{"compound": "In", "system": "(111) film, about 10 Å thick", "method": "r2SCAN", "workfunction [eV]": 3.96}
{"compound": "Zn₂NCl", "space_group": "No. 156", "system": "two-dimensional (2D) nanosheet, 3L", "method": "PBEsol+D3", "remark": "doubtful", "workfunction [eV]": 3.32}
{"compound": "AlRu₂Ta(110) surface", "space_group": "No. 123", "system": "slab thickness = 8.7 Å", "method": "PBEsol", "workfunction [eV]": 4.75}
{"compound": "SnCu₃(100) surface", "space_group": "No. 59", "system": "slab thickness = 6.5 Å", "method": "r2SCAN", "workfunction [eV]": 4.62}
{"compound": "NiCoSi₂(010) surface", "space_group": "No. 31", "system": "slab thickness = 5.2 Å", "method": "PBE", "workfunction [eV]": 4.93}
{"compound": "FeS", "system": "Li substituting for Fe in a sheet, 12.5% Li", "method": "r2SCAN", "workfunction [eV]": 4.81}
{"compound": "WTi₂Si₆", "system": "thin (100)-oriented layer, ~8 Å slab cut parallel to {001} of the tetragonal parent structure, with Ge occupying the outermost Si sites", "method": "PBE", "workfunction [eV]": 4.68}
{"compound": "ZnZr₂(100) surface", "space_group": "No. 139", "system": "slab thickness = 6.6 Å", "method": "PBE", "workfunction [eV]": 3.77}
{"compound": "TaHfC₂(112̄0) surface", "space_group": "No. 166", "system": "slab thickness = 4.8 Å", "method": "LDA", "workfunction [eV]": 4.15}
{"compound": "WS₂", "system": "vanadium atom occupying a W lattice site in a sheet, 1/12 substitution", "method": "PBE", "workfunction [eV]": 5.66}
{"compound": "Mo₆Ti(100) surface", "space_group": "No. 12", "system": "slab thickness = 8.9 Å", "method": "PBEsol", "workfunction [eV]": 4.13}
{"compound": "TiSi2-type TiGe₂(100) surface", "system": "slab thickness = 3.8 Å", "method": "optB88-vdW", "workfunction [eV]": 4.24}
{"compound": "β-SbO₂(100) surface", "space_group": "No. 15", "system": "slab thickness = 8.7 Å", "method": "HSE06", "workfunction [eV]": 7.69}
{"compound": "AlNiCo₂(100) surface", "space_group": "No. 139", "system": "slab thickness = 7.0 Å", "method": "PBEsol", "workfunction [eV]": 4.67}
{"compound": "CuBa₂O₃(001) surface", "space_group": "No. 71", "system": "slab thickness = 6.5 Å", "method": "PBEsol", "workfunction [eV]": 1.69}
{"compound": "hcp Rh(0001) surface", "system": "slab thickness = 10.8 Å", "method": "LDA", "workfunction [eV]": 5.62, "experiment": "Rh (fcc, Fm-3m): work function 4.8 eV (photoelectric)"}